| formula | space group | functional | remark | bulk modulus [GPa] |
|---|---|---|---|---|
| ZrTaPtGe2 | Cm | DFT (PBEsol) | - | 181 |
| orthorhombic Ti₁₅In₆Bi₂As | Fmmm, orthorhombic | PET-OMAD-S (machine-learned potential) | - | 107 |
| Pb5HgTe6 | C2/m | PET-MAD-S 1.6 (machine-learned potential) | - | 38 |
| In2AlGa3As4Sb2 | P1 | DFT (r2SCAN) | - | 61 |
| monoclinic ordered In₀.₁₂₅Ga₀.₈₇₅P₀.₇₅As₀.₂₅ | Cm, monoclinic | DFT (PBEsol) | - | 78 |
| monoclinic ordered Zr₁.₅Ti₀.₅Ni₂InSb | C2, monoclinic | PET-OMat-S (machine-learned potential) | - | 117 |
| rhombohedral Ti₂PS₂ | R3̄m, rhombohedral | rVV10 | - | 55 |
| monoclinic Y₃Ga₂SnGe | Cm, monoclinic | PET-OMat-S (machine-learned potential) | - | 68 |
| orthorhombic Sr₂NiRu₃Ge₄ | C222, orthorhombic | DFT (PBEsol) | doubtful: it relaxed to a cell whose proportions differ from the given one's by over 8% | 92 |
| monoclinic Ag₄PtCu₃ | C2/m, monoclinic | PET-OMat-S (machine-learned potential) | - | 121 |
| tetragonal NbMo₃Al₄ | I4mm, tetragonal | DFT (r2SCAN) | - | 167 |
| cubic TiRuRhIn | F4̄3m, cubic | SevenNet-0 (machine-learned potential) | - | 186 |
| monoclinic MnFe₃B₄ | Pc, monoclinic | MACE-MPA-0 (machine-learned potential) | - | 222 |
| monoclinic ordered Pt₂Al₂.₅In₀.₅ | Cm, monoclinic | PET-OMat-S (machine-learned potential) | - | 142 |
| orthorhombic RuCo₂Ni₃Al₆ | Pmm2, orthorhombic | DFT (PBEsol) | - | 185 |
| orthorhombic Rb₂TeSe₂ | Cmc2₁, orthorhombic | MACE-MPA-0+D3(BJ) (machine-learned potential) | - | 18 |
| rhombohedral KInCl₃ | R3, rhombohedral | DFT (PBEsol) | - | 19 |
| hexagonal Ag₃Cu | P6̄m2, hexagonal | DFT (PBEsol) | - | 126 |
| orthorhombic FeCo₃Ge | Cmcm, orthorhombic | SevenNet-l3i5 (machine-learned potential) | - | 217 |
| orthorhombic Na₂PtSe₂ | Cmc2₁, orthorhombic | DFT (PBEsol) | - | 35 |
| Ti4AuAsN2 | P-6m2 | DFT (PBEsol) | - | 193 |
| monoclinic MgLi₂SiSe₃S | Cm, monoclinic | DFT (PBEsol) | - | 40 |
| orthorhombic CoPt₃Ni₂ | Cmmm, orthorhombic | EAM (force field) | - | 220 |
| orthorhombic V₅Sn | Cmmm, orthorhombic | MACE-MPA-0 (machine-learned potential) | - | 142 |
| Sr2SnTe3 | C2/c | PET-MAD-S 1.6 (machine-learned potential) | - | 34 |
| BaZrP2 | R-3m | DFT (PBEsol) | - | 77 |
| tetragonal ordered Cs₀.₅Rb₀.₅K₂OCl | P4/m, tetragonal | DFT (r2SCAN) | - | 21 |
| Hf2MnRh | P4/mmm | PET-OMat-S (machine-learned potential) | - | 173 |
| CoAu5 | P4/mmm | DFT (PBEsol) | - | 179 |
| tetragonal Ag₂GaBO₄ | I4̄, tetragonal | DFT (PBEsol) | - | 154 |
| tetragonal AgHg₂GaS₄ | I4̄2m, tetragonal | DFT (PBEsol) | - | 65 |
| rhombohedral Co₃Ag₂Cu₂ | R3m, rhombohedral | EAM (force field) | - | 136 |